compound & symmetry & method & volume [Å³ per atom] \\
\hline
cubic MgPbAl4O8 & F-43m, #216 & MACE-MPA-0 (machine-learned potential) & 11.0 \\